Computed values

Task: estimate the rev-vdW-DF2 result for the reaction HI* → H* + I* on Mo(110) precovered with 2.3 acac per nm² (1.75 nm² cell, acac: acetylacetonate) (remark: this method missed its lab check on clean surfaces' barriers; the layer has a lower arrangement that the search missed; any barrier to entering the layer is left out; the saddle is mainly another motion than the bond's breaking).
Answer: ETS − E(gas-phase reactant) -0.05 eV

Q: What does optB88-vdW//rev-vdW-DF2 give for SiH2Cl2(ads) → SiHCl2(ads) + H(ads) on Me-amd-precovered (3.2 nm⁻²) Co/Si-terminated CoSi(100) (1.56 nm² cell, Me-amd: N,N'-dimethylacetamidinate) (remark: the same calculation in rev-vdW-DF2 missed its lab check on clean surfaces' barriers; the layer has a lower arrangement that the search missed; any barrier to entering the layer is left out; only an estimate, as no saddle converged)?
A: The ETS − E(gas-phase reactant) is -0.48 eV.

Task: estimate the RPBE//rev-vdW-DF2 result for the reaction Rh(cod)(Cp)* → Rh(cyclo[CCHCHCHCH])(cod)* + H* on Rh(211) precovered with 1.1 (Cp) per nm² (1.78 nm² cell, cod: 1,5-cyclooctadiene).
Answer: ETS − E(gas-phase reactant) 1.83 eV and transition-state energy relative to that on the clean surface, both referenced to the gas phase 1.17 eV

Q: What does r2SCAN+rVV10//rev-vdW-DF2 give for Al(N(CH3)2)2(Cp)* → Al(N(CH3)2)2* + (Cp)* on the Al/Ru-terminated RuAl(110) surface (remark: the same calculation in rev-vdW-DF2 missed its lab check; the slab's lower magnetic state isn't used)?
A: The ETS − E(gas-phase reactant) is -3.76 eV.

Task: estimate the rev-vdW-DF2 result for the elementary step Ti(CH3)Cl3* → TiCl3* + CH3* on the Si-terminated C54-TiSi2(111) slab bearing 17.6 Ti per nm² (lateral cell area: 1.36 nm²) (remark: this method missed its lab check on clean surfaces' barriers).
Answer: ETS − E(gas-phase reactant) -4.79 eV

Task: estimate the optB88-vdW//rev-vdW-DF2 result for I elimination from adsorbed AlI3 to adsorbed AlI2 on Al-terminated Al3Ti(110) already carrying 6.4 I/nm² (lateral cell area: 1.4 nm²) (remark: the same calculation in rev-vdW-DF2 missed its lab check on clean surfaces' barriers; the layer has a lower arrangement that the search missed; the surface itself rearranges; the layer rearranges into a higher form than its reference, and a lower one may exist; only an estimate, as no saddle converged).
Answer: ETS − E(gas-phase reactant) 1.38 eV and transition-state energy relative to that on the clean surface, both referenced to the gas phase 3.76 eV

Task: estimate the RPBE//rev-vdW-DF2 result for the surface reaction HCHO_ads → CH2_ads + O_ads on Ru(0001) with 2.9 × 10¹⁴ cm⁻² of preadsorbed CH2CHCH2 (lateral cell area: 1.02 nm²) (remark: any barrier to entering the layer is left out).
Answer: ETS − E(gas-phase reactant) 0.33 eV

Task: estimate the rev-vdW-DF2 result for the reaction Al(N(CH3)2)3* → Al(N(CH3)2)2* + N(CH3)2* on Al/Ni-terminated NiAl(110) precovered with 2.4 Me-amd per nm² (1.64 nm² cell, Me-amd: N,N'-dimethylacetamidinate) (remark: this method missed its lab check on clean surfaces' barriers; the saddle has no imaginary mode on a rigid slab; any barrier to entering the layer is left out).
Answer: ETS − E(gas-phase reactant) -0.46 eV

Task: estimate the rev-vdW-DF2 result for AlI3* → AlI2* + I* on Br-precovered, Al-terminated Al3Ta(110) (7.2 Br/nm²) (lateral cell area: 1.4 nm²) (remark: this method missed its lab check on clean surfaces' barriers; the layer has a lower arrangement that the search missed; the surface itself rearranges; counts from the reactant's rearranged layer; may include a further rebuilding of the surface; any barrier to entering the layer is left out).
Answer: ETS − E(gas-phase reactant) -0.44 eV

Q: What does RPBE//rev-vdW-DF2 give for the reaction Co(tmeda)Cl2* → CoCl2* + tmeda* on Si-terminated CoSi2(111) precovered with 5.4 CH3 per nm² (1.49 nm² cell, tmeda: tetramethylethylenediamine) (remark: the surface itself rearranges; any barrier to entering the layer is left out; DFT didn't follow the whole path)?
A: The ETS − E(gas-phase reactant) is 1.23 eV.

Q: What does r2SCAN+rVV10//rev-vdW-DF2 give for the reaction SiH2Cl2* → SiHCl2* + H* on Si-terminated PtSi(011) (axes b < a < c) precovered with 5.1 F per nm² (1.58 nm² cell) (remark: the same calculation in rev-vdW-DF2 missed its lab check on clean surfaces' barriers; any barrier to entering the layer is left out)?
A: The ETS − E(gas-phase reactant) is 0.04 eV.

Task: estimate the r2SCAN+rVV10//rev-vdW-DF2 result for the surface reaction HCOOH_ads → COOH_ads + H_ads on Ir(211) with 9.1 × 10¹⁴ cm⁻² of preadsorbed CO (lateral cell area: 1.09 nm²) (remark: the same calculation in rev-vdW-DF2 missed its lab check on clean surfaces' barriers; any barrier to entering the layer is left out).
Answer: ETS − E(gas-phase reactant) -0.15 eV